## GaN (P63mc) with Se on 2.08% of the N sites (9.2×10²⁰ cm⁻³), periodic array of neutral dopants, at the undoped r2SCAN lattice, no spin-orbit coupling
TASK on r2SCAN geometries results
remark: the same calculation in HSE06 missed its lab check
optical effective mass along c (undoped host with as many electrons in rigid bands): 0.374 m_e
optical effective mass perpendicular to c (undoped host with as many electrons in rigid bands): 0.425 m_e

## non-crystalline InGaZnO4 formed by cooling at 3 kelvin per picosecond, O atom (bonded to 1 In and 2 Ga at 1.89 to 2.09 Å), defect-free, melt-quenched sample 8
r2SCAN with semicore states results
remark: such values missed their lab check; a learned potential made the glass
quadrupole coupling C_Q of ¹⁷O: 3.82 MHz